Simulation summary

CeIr₅ (#191) by DFT (PBE) -> volumetric mass density 17.26 g/cc, signed distance to the hull of all other phases (positive above) 62 meV/atom, cohesive energy 7.18 eV atom⁻¹, density of states at the Fermi level 1.28 per eV per atom
GdThGe₄ (#191) by DFT (r2SCAN) -> volumetric mass density 8.45 g/cc, signed distance to the hull of all other phases (positive above) 142 meV/atom, cohesive energy 4.77 eV atom⁻¹, density of states at the Fermi level 0.52 per eV per atom
Cs₃RbCd₂O₄ (#4) by DFT (r2SCAN) -> volumetric mass density 5.52 g/cc, signed distance to the hull of all other phases (positive above) 6 meV/atom, cohesive energy 2.86 eV atom⁻¹
CrTaF₈ (#15) by r2SCAN+U -> volumetric mass density 3.68 g/cc, signed distance to the hull of all other phases (positive above) 78 meV/atom
Hf₃Co₇B₂ (#166) by DFT (PBE) -> volumetric mass density 11.29 g/cc, signed distance to the hull of all other phases (positive above) -13 meV/atom, cohesive energy 6.06 eV atom⁻¹, density of states at the Fermi level 0.71 per eV per atom
Eu₆N₃I₂Cl (#164) by DFT (r2SCAN) -> volumetric mass density 7.31 g/cc, signed distance to the hull of all other phases (positive above) 8 meV/atom, cohesive energy 4.12 eV atom⁻¹, density of states at the Fermi level 0.54 per eV per atom
YTi₂VGe (#129) by DFT (PBE) -> volumetric mass density 5.41 g/cc, signed distance to the hull of all other phases (positive above) 49 meV/atom, cohesive energy 5.15 eV atom⁻¹, density of states at the Fermi level 0.84 per eV per atom
SbCl₃F₂ (#82) by r2SCAN+D4 -> volumetric mass density 3.01 g/cc, signed distance to the hull of all other phases (positive above) -5 meV/atom
Rb₂CrSnCl₆ (#2) by r2SCAN+rVV10 -> volumetric mass density 3.35 g/cc, cohesive energy 3.43 eV atom⁻¹
Cs₂CdBr₄ (#40) by DFT (PBE) -> volumetric mass density 3.54 g/cc, signed distance to the hull of all other phases (positive above) 6 meV/atom, cohesive energy 2.55 eV atom⁻¹
TiOsP (#189) by DFT (PBE) -> volumetric mass density 10.62 g/cc, signed distance to the hull of all other phases (positive above) 19 meV/atom, cohesive energy 6.56 eV atom⁻¹, density of states at the Fermi level 0.85 per eV per atom
KAcTc₂O₆ (#225) by r2SCAN+rVV10 -> volumetric mass density 7.42 g/cc, cohesive energy 5.89 eV atom⁻¹
tetragonal KCrF₃ by r2SCAN+U -> volumetric mass density 3.35 g/cc, signed distance to the hull of all other phases (positive above) 42 meV/atom
K₂Tl₂Al₃F₁₃ (#10) by r2SCAN+rVV10 -> volumetric mass density 4.51 g/cc, signed distance to the hull of all other phases (positive above) 33 meV/atom, cohesive energy 4.84 eV atom⁻¹
Cs₃Mg₂F₇ (#139) by DFT (r2SCAN) -> volumetric mass density 4.76 g/cc, signed distance to the hull of all other phases (positive above) 27 meV/atom, cohesive energy 4.36 eV atom⁻¹
MnTcI₆ (#146) by r2SCAN+U+rVV10 -> volumetric mass density 5.32 g/cc, signed distance to the hull of all other phases (positive above) -10 meV/atom
RbCu2I3 (Cmcm) by rev-vdW-DF2 -> volumetric mass density 4.87 g/cc, signed distance to the hull of all other phases (positive above) 19 meV/atom
Ta₅Ge₃B (#193) by DFT (PBE) -> volumetric mass density 13.57 g/cc, signed distance to the hull of all other phases (positive above) -16 meV/atom, cohesive energy 6.91 eV atom⁻¹, density of states at the Fermi level 0.46 per eV per atom
Rb₃RhO₃ (#63) by DFT (r2SCAN) -> volumetric mass density 4.28 g/cc, cohesive energy 3.39 eV atom⁻¹
W₂HI₅ (#38) by r2SCAN+U+rVV10 -> volumetric mass density 5.94 g/cc, signed distance to the hull of all other phases (positive above) 136 meV/atom
Cs4SnBr6 (R-3c) by r2SCAN+rVV10 -> volumetric mass density 4.11 g/cc, signed distance to the hull of all other phases (positive above) -2 meV/atom, cohesive energy 3.15 eV atom⁻¹
Cs3TaSnP4 (Cmm2) by DFT (r2SCAN) -> volumetric mass density 3.98 g/cc, signed distance to the hull of all other phases (positive above) 122 meV/atom, cohesive energy 3.52 eV atom⁻¹
Mn₂NiPd (#139) by DFT (PBE) -> volumetric mass density 8.65 g/cc, signed distance to the hull of all other phases (positive above) 38 meV/atom, cohesive energy 4.25 eV atom⁻¹, density of states at the Fermi level 0.17 per eV per atom
tetragonal PbSnF₄ by optB86b-vdW -> volumetric mass density 6.86 g/cc, signed distance to the hull of all other phases (positive above) 2 meV/atom [experiment: density 6.57 g/cm³ (tetragonal, X-ray density)]
TlLuO₂ (#166) by r2SCAN+rVV10 -> volumetric mass density 10.68 g/cc, signed distance to the hull of all other phases (positive above) 89 meV/atom, cohesive energy 5.73 eV atom⁻¹
Hf₂AlN MAX phase by DFT (r2SCAN) -> volumetric mass density 10.57 g/cc, signed distance to the hull of all other phases (positive above) 26 meV/atom, cohesive energy 6.45 eV atom⁻¹, density of states at the Fermi level 0.32 per eV per atom
GdV2Ru4Si2 (P4/nmm) by DFT (r2SCAN) -> volumetric mass density 8.71 g/cc, signed distance to the hull of all other phases (positive above) -18 meV/atom, cohesive energy 6.00 eV atom⁻¹, density of states at the Fermi level 0.51 per eV per atom
rock-salt SrS by DFT (PBE) -> volumetric mass density 3.58 g/cc, signed distance to the hull of all other phases (positive above) -807 meV/atom, cohesive energy 4.50 eV atom⁻¹ [experiment: density 3.643 g/cm³, cohesive energy 213.7 kcal/mol, or 4.633 eV per atom (rock salt)]
KNaS (#129) by DFT (r2SCAN) -> volumetric mass density 2.02 g/cc, signed distance to the hull of all other phases (positive above) 6 meV/atom, cohesive energy 2.92 eV atom⁻¹
Ti3TlH3 (Pm-3n) by DFT (r2SCAN) -> volumetric mass density 7.39 g/cc, signed distance to the hull of all other phases (positive above) -11 meV/atom, cohesive energy 3.69 eV atom⁻¹, density of states at the Fermi level 0.37 per eV per atom
KURuO₆ (#216) by r2SCAN+U -> volumetric mass density 6.10 g/cc, signed distance to the hull of all other phases (positive above) 85 meV/atom
Mn2MoO6 (P312) by r2SCAN+U -> volumetric mass density 5.13 g/cc, signed distance to the hull of all other phases (positive above) 64 meV/atom